Simulation summary

r²SCAN gives Mg on Ga's site in wurtzite GaN (space group P63mc) (charge -1) a distance between Mg and its 3 nearest N neighbours of 2.03 angstrom, a radial force constant k_r between Mg and each of its 3 nearest N neighbours of 6.5 eV/Å², a 4th shortest Mg–N interatomic distance of 2.05 angstrom and a bond-stretching force constant k between Mg and its 4th closest N atom of 5.9 eV/Å².